Simulation summary

When fluorine-doped c-SrTiO<sub>3</sub> (Pm-3m) (F on 4.17% of O sites, 2.1×10²¹ F atoms per cm³) (periodic array of neutral dopants, at the undoped r2SCAN lattice, no spin-orbit coupling) is calculated with HSE06 on r²SCAN geometries (remark: not checked against measurements; forms that distort the whole host were lower), the shift on doping of the fourth-lowest level into which the valence band edge splits (majority spin) is 0.001 eV and the spectral weight of the fourth-lowest level into which the valence band edge splits (majority spin) is 33 %.